Simulation summary

## FeCo3Ac4O12 (space group No. 2)
r²SCAN+U results
Fe magnetic moment: 3.86 μB

## SnNbHf (space group No. 139)
DFT (r2SCAN) results
C11: 152 GPa
C12: 138 GPa
C13: 98.4 GPa
C33: 255 GPa
C44: 40.4 GPa
C66: 131 GPa

## Al2Ga3La3 (space group No. 63)
DFT (r2SCAN) results
intraband plasma frequency: 1.88 eV
root mean square (RMS) electron velocity on the Fermi surface: 2.94 ×10⁵ m/s
ρλ: 43.4 ×10⁻¹⁶ Ω m²
minimum plasma frequency: 1.13 eV
highest plasma frequency ωp in any direction: 2.24 eV
ρ0λ along the best axis: 32.9 ×10⁻¹⁶ Ω m²

## Ga5AgSc3 (space group No. 189)
DFT (r2SCAN) results
unscreened Drude plasma energy: 3.08 eV
lowest bare plasma energy over all polarisations: 2.96 eV
lowest volume plasmon energy Ep: 14.41 eV
solar absorptance αs (opaque): 45 %
VLT (10 nm film): 17 %
width of the hyperbolic region: 0.00 eV

## C19H16ClRh (space group No. 5)
r²SCAN+rVV10 results
per-atom electron population of the occupied Rh(4d) states: 7.9
centre of gravity of the occupied Rh 4d states with respect to the top of the valence band: -1.56 eV
per-atom electron population of the occupied C(2p) states: 3.1
per-atom electron population of the occupied H(1s) states: 0.7
centre of gravity of the occupied H 1s states with respect to the top of the valence band: -6.42 eV
per-atom electron population of the occupied Cl(3p) states: 5.5

## AlAg2La8 (space group No. 12)
DFT (r2SCAN) results
ρλ figure of merit along the worst transport axis: 29.3 ×10⁻¹⁶ Ω m²

## Al6AgBa (space group No. 123)
DFT (r2SCAN) results
C11: 111 GPa
C12: 20.6 GPa
C13: 48.2 GPa
C33: 127 GPa
C44: 39.1 GPa
C66: 29.9 GPa

## Sr3Fe2Se6O18 (space group No. 167)
r²SCAN+U results
calculated direct band gap: 2.58 eV